According to DD-RSH-CAM, Y on Nb's site in B-Nb2O5 [C2/c] has a nearest-neighbour Y–O distance, charge state 0 of 2.15 Å, a distance of the Y atom from the lattice site, charge 0 of 0.07 Å, a nearest-neighbour Y–O distance, charge state -2 of 2.10 Å and a distance of the Y atom from the lattice site, charge -2 of 0.09 Å.

At the HSE06 on r2SCAN geometries level, an H atom (of a hydroxyl; nearest O at 0.990 and 1.85 Å; its O has Zn at 1.96 Å (which has 4 O), Zn at 1.99 Å (4 O), Zn at 2.16 Å (5 O)) at an O vacancy holding two H (charge +2; as one H on metal and a hydroxyl; the missing O was bonded to 2 Ga and 1 Zn; nearest metals Ga at 1.8 Å, Zn at 1.9 Å, Ga at 2.4 Å, In at 2.8 Å and Zn at 3.6 Å) in amorphous InGaZnO4 quenched at 270 K/ps (remark: such values missed their lab check, which had only other elements; a learned potential made the glass; includes a lasting rearrangement of the glass) shows a ²H QCC (C_Q) of 0.221 MHz and a quadrupolar asymmetry parameter η_Q of 0.02.

According to ωB97X-D3(BJ), gaseous Ti(GeH3)Cl3 (name: trichloro(germyl)titanium) has a Ti–Ge separation of 2.540 Å, a centre-to-ligand Ti–Cl distance of 2.167 Å, a θ_Cl-Ti-Cl of 118 deg and an angle between the Ti–Cl and Ti–Ge bonds of 98 deg.

According to r²SCAN, a Zn atom (bonded to 4 O; 3.97 Å from the defect) at an O vacancy holding one H (charge -1; as H on metal; the missing O was bonded to 1 In, 2 Ga and 1 Zn; nearest metals Ga at 1.6 Å, In at 1.8 Å, Ga at 2.1 Å, Zn at 2.6 Å and Zn at 3.6 Å) in amorphous 1:2:1 indium-gallium-zinc oxide (remark: not checked against measurements; a learned potential made the glass; metals trap two of the electrons, and in HSE06 such forms are almost never as stable as charge +1; without the cell's charged background, about 0.2 eV higher per unit of positive charge; with the core hole its sign may differ) has an initial-state Zn 1s binding energy relative to the average for zinc in the defect-free film of -0.63 eV and a defect-induced initial-state shift in the Zn 1s binding energy of the same atom of -0.30 eV.

According to rev-vdW-DF2, an ordered monolayer of the carboxylic acid C3H6O2 (R-COOH → RCOO* + ½ H2, R = ethyl) on bare Cu(100) surface (2-molecule cell, 5.26 molecules/nm²) has a number of adsorbate–surface bonds averaged over the molecules of 2.5 per molecule and an average adsorbate–substrate bond length d(O–Cu) of 2.03 Å.

According to PBEsol (partly with r2SCAN force constants) + T-matrix and Boltzmann transport, a Sn substitutional (Sn_Ge) in diamond-cubic germanium (neutral charge state, defect density 1×10²⁰ cm⁻³) (remark: the same calculation in r2SCAN missed its lab check; the host's gap nearly or wholly closes in this functional) has a mean phonon relaxation rate due to defect scattering at 0.5 THz of 0.0086 ns⁻¹, a mean phonon relaxation rate due to defect scattering at 1 THz of 0.22 ns⁻¹, a mean phonon relaxation rate due to defect scattering at 1.5 THz of 6.7 ns⁻¹, a mean phonon relaxation rate due to defect scattering at 2 THz of 41 ns⁻¹, a mean phonon relaxation rate due to defect scattering at 3 THz of 21 ns⁻¹ and a mean phonon relaxation rate due to defect scattering at 4 THz of 2.3 ns⁻¹.

According to r2SCAN with HSE06 band edges + a polaron self-interaction correction, Zn at the Zr position (Zn_Zr) in HZO [Cmmm] (under the most favourable growth conditions for the dopant, Δμ_Zn = -2.18 eV and Δμ_Zr = -9.04 eV relative to the elemental phases) (remark: the host itself is unstable; the chemical potentials are unsure; not checked against measurements) has a charge-state -1 formation energy (E_F at the VB maximum) of 4.65 eV.

According to r2SCAN-D4//ωB97X-D3(BJ), the gas-phase dissociation PdCpF → PdF + Cp (remark: not checked against measurements; a ground state's spin is unsure) has a BDE at 0 K of 2.62 eV.